Calculated properties

Fe₁₁Co₇Al₂ (P4/mmm) by r²SCAN -> density 7.80 g/cm³, energy above competing phases 18 meV/atom, states at Fermi level 0.34 per eV per atom
tellurium dioxide (101) (paratellurite type)/platinum(111) interface by r2SCAN+rVV10 (remark: this method failed a lab check: a work of adhesion's change between two substrates) -> work of separation 0.920 J/m², work of adhesion (at most twice the metal's surface energy) 0.921 J/m², contact angle 124 degrees
bct indium(101)/spinel zinc chromite (111) by r2SCAN+rVV10 -> shortest distance across 2.13 Å, interface dipole -0.894 eV
tetragonal FeNi(001)/orthorhombic strontium stannate (010) by r2SCAN+rVV10 -> shortest distance across 1.90 Å, interface dipole 0.851 eV
monolayer BiOI on Au(111) by r2SCAN+rVV10 -> unrelaxed work of separation 0.434 J/m², spacing 3.16 Å, work function of the contact 5.27 eV, change of vacuum level on adding the sheet -0.750 eV
cubic sodium fluoride (100)/tetragonal magnesium hydride (100) by r2SCAN+rVV10 -> work of separation 0.239 J/m², shortest distance across 2.04 Å, interface dipole -1.81 eV
interface of InAsSb (Sb content 18.75%) with AlAsSb (Sb content 62.5%) on In₀.₇₅Al₀.₂₅As(001) by HSE06 + spin-orbit coupling -> electron barrier from the first layer into the second 1.09 eV, hole barrier from the first layer into the second 0.284 eV, theoretical first layer's gap 0.111 eV, theoretical second layer's gap 1.48 eV
InAs0.875Sb0.125/In0.25Al0.75As0.75Sb0.25 on InAs(001) by HSE06 + spin-orbit coupling -> electron barrier from the first layer into the second 0.975 eV, hole barrier from the first layer into the second 0.122 eV, theoretical first layer's gap 0.136 eV, theoretical second layer's gap 1.23 eV
C2/c YNbO4(010) on P63/mmc YCuO2(10-10) by r2SCAN+rVV10 with HSE06 band edges -> valence offset (film less substrate) -1.84 eV, conduction offset (film less substrate) -0.582 eV
cubic strontium oxide (100)/rhombohedral boron(011̄2), coincidence cell 2 by r2SCAN+rVV10 -> work of separation 1.84 J/m², shortest distance across 1.47 Å
NaCl-type lithium iodide (100)/tetragonal InGaAs₂(001) [zincblende (100)], coincidence cell 2 by r2SCAN+rVV10 -> work of separation 0.506 J/m², shortest distance across 2.80 Å, interface dipole -0.388 eV
tetragonal cadmium germanium arsenide (100) grown on cubic calcium sulfide (100) by r2SCAN+rVV10 with HSE06 band edges -> valence offset (film less substrate) 1.85 eV, conduction offset (film less substrate) -1.09 eV
α-CaF₂(110) grown on rhombohedral lanthanum aluminate (112̄0), coincidence cell 2 by r2SCAN+rVV10 with HSE06 band edges -> valence offset (film less substrate) -2.79 eV, conduction offset (film less substrate) 1.46 eV
cubic rubidium bromide (100) grown on rhombohedral RbLaO₂(101̄4) by r2SCAN+rVV10 with HSE06 band edges -> valence offset (film less substrate) -1.89 eV, conduction offset (film less substrate) -1.28 eV
Zr₆BeGe₂ (P6̄2m) by r²SCAN -> volume 19.7 Å³ per atom
tetragonal dizirconium silicide (211)/cubic calcium oxide (100), coincidence cell 2 by r2SCAN+rVV10 (remark: this method failed a lab check: work of separation) -> work of separation 0.943 J/m²